Simulation summary

## TiSi2 (Cmcm, No. 63), Au solute, Δμi ≤ 0 and vacancy E_f ≥ 0 as the only bounds on the rich limits, no limits from other compounds
PBEsol on r2SCAN geometries results
remark: the same calculation in r2SCAN missed its lab check
activation energy for Si-vacancy-mediated diffusion at equilibrium under Ti-rich conditions, referenced to the most stable site: 1.30 eV
activation energy for Si-vacancy-mediated diffusion at equilibrium under Si-rich conditions, referenced to the most stable site: 2.31 eV

## TiSi (Pnma, No. 62), Zn solute, Δμi ≤ 0 and vacancy E_f ≥ 0 as the only bounds on the rich limits, no limits from other compounds
optB86b-vdW on r2SCAN geometries results
remark: the same calculation in r2SCAN missed its lab check
activation energy for Si-vacancy-mediated diffusion at equilibrium under Ti-rich conditions, referenced to the most stable site: 4.11 eV
activation energy for Si-vacancy-mediated diffusion at equilibrium under Si-rich conditions, referenced to the most stable site: 5.65 eV

## IrSi (Pnma, No. 62), K solute, Δμi ≤ 0 and vacancy E_f ≥ 0 as the only bounds on the rich limits, no limits from other compounds
optB86b-vdW on r2SCAN geometries results
remark: the same calculation in r2SCAN missed its lab check; may not be converged with the cell's size; this route is in doubt
activation energy for Si-vacancy-mediated diffusion at equilibrium under Ir-rich conditions, referenced to the most stable site: 2.46 eV
activation energy for Si-vacancy-mediated diffusion at equilibrium under Si-rich conditions, referenced to the most stable site: 5.80 eV

## NiSi2 (Fm-3m), dissolved Be, rich limits set by the pure elements or spontaneous vacancies, ignoring other compounds
RPBE on r2SCAN geometries results
remark: the same calculation in r2SCAN missed its lab check; this route is in doubt
activation energy for Si-vacancy-mediated diffusion at equilibrium under Ni-rich conditions, referenced to the most stable site: 1.62 eV
activation energy for Si-vacancy-mediated diffusion at equilibrium under Si-rich conditions, referenced to the most stable site: 2.09 eV

## NbSi2 (P6222, No. 180), Na solute, Δμi ≤ 0 and vacancy E_f ≥ 0 as the only bounds on the rich limits, no limits from other compounds
PBEsol on r2SCAN geometries results
remark: the same calculation in r2SCAN missed its lab check
activation energy for Si-vacancy-mediated diffusion at equilibrium under Nb-rich conditions, referenced to the most stable site: 2.55 eV
activation energy for Si-vacancy-mediated diffusion at equilibrium under Si-rich conditions, referenced to the most stable site: 4.89 eV